DFT results

## interstitial hydrogen near the Si(001)/SiO$_2$ interface (model 2), interface 1, 1.1 Å deep in Si, 2 bonded Si neighbours when charged +1, 1 when charged -1
TASK results
remark: one site in one model; a metastable level in HSE06; includes a wider rearrangement of the stack; the same calculation in HSE06 missed its lab check
(+1/0) charge transition level above the Si VBM: 0.62 eV

## Si-Si + 2H complex at a regular bond near the Si$_4$O$_5$N$_2$/Si(001) interface, 1.0 Å from interface 1 on the Si side
TASK results
remark: one site in one model; a metastable level in HSE06; its rebonding leaves an atom further out short of a bond; the defect moves or rebonds away from this site; the same calculation in HSE06 missed its lab check
(+2/+1) charge transition level above the Si VBM: 0.33 eV

## interstitial O near the interfaces of the Si(110)/SiO$_2$/HfO$_2$ stack, 1.6 Å into the amorphous HfO2 from interface 3, the second interface of SiO2 with HfO2, bonded to 2 Hf + 1 O at charge 0, bonded to 3 Hf at charge -2
r2SCAN meta-GGA results
remark: one site in one model; one charge is only metastable; its depth differs with its charge; the same calculation in HSE06 missed its lab check
(0/-1) charge transition level above the Si VBM: -0.44 eV

## P on Si's site with added H near the interface of HfO2 on Si(001), 0.4 Å into the Si from interface 1, the upper (001) face of Si against HfO2
HISS results
remark: one site in one model; one charge is only metastable; the passivant doesn't stay bonded at the defect; includes a wider rearrangement of the stack; the same calculation in HSE06 missed its lab check
(+1/0) charge transition level above the Si VBM: -0.19 eV
(0/-1) charge transition level above the Si VBM: 2.79 eV
(-1/-2) charge transition level above the Si VBM: -0.81 eV

## O vacancy near an interface of the Hf$_{0.5}$Zr$_{0.5}$O$_2$/SiO$_2$/Si(001) stack, 0.1 Å into the amorphous Hf0.5Zr0.5O2 from interface 2, the first interface of SiO2 with Hf0.5Zr0.5O2, at a site bonded to 1 Si + 2 Zr
HISS results
remark: one site in one model; one charge is only metastable; the glass itself may hold the carrier; not converged with the cell's size; the same calculation in HSE06 missed its lab check
(0/-1) charge transition level above the Si VBM: 1.52 eV

## an O vacancy near the interface of Si2N2O on Si(001), 1.8 Å into the amorphous Si2N2O from interface 2, at a site bonded to 2 Si
HISS results
remark: one site in one model; the defect moves or rebonds away from this site; its rebonding leaves an atom further out short of a bond; the same calculation in HSE06 missed its lab check
(+1/0) charge transition level above the Si VBM: 0.95 eV

## interstitial O near the interface of ZrO2/SiO2 on Si(001), 0.2 Å into the amorphous SiO2 from interface 3, the second interface of SiO2 with ZrO2, bonded to 1 O + 2 Zr at charge 0, bonded to 2 Zr at charge -2
TASK results
remark: one site in one model; one charge is only metastable; the defect moves or rebonds away from this site; not converged with the cell's size; its depth differs with its charge; the same calculation in HSE06 missed its lab check
(0/-1) charge transition level above the Si VBM: -1.11 eV
(0/-2) charge transition level above the Si VBM: -1.25 eV
(-1/-2) charge transition level above the Si VBM: -1.40 eV

## silicon vacancy (V_Si) in the vicinity of the Si(001)-Al$_2$O$_3$ interface, 3.0 Å into the Si from interface 2, the lower (001) face of Si against Al2O3, at a site bonded to 4 Si
HSE06 hybrid DFT results
remark: one site in one model; one charge is only metastable; includes a wider rearrangement of the stack; not converged with the cell's size; this method missed its lab check
(-2/-3) charge transition level above the Si VBM: 1.34 eV
trap level depth E$_c$ − E$_t$ for the -2/-3 transition, relative to E$_c$ of silicon: -0.21 eV
Fermi level above the amorphous Al$_2$O$_3$ VBM at which charge states -2 and -3 have equal formation energy: 4.75 eV
(-2/-3) charge transition level below the CBM of amorphous Al$_2$O$_3$: 0.68 eV

## Si$_3$N$_4$/Si(111) interface with a nearby nitrogen vacancy, z = 2.4 Å into a-Si$_3$N$_4$ (z = 0 at interface 1), bonding neighbors: 3 Si
TASK results
remark: one site in one model; one charge is only metastable; the same calculation in HSE06 missed its lab check
(+1/0) charge transition level above the Si VBM: 2.25 eV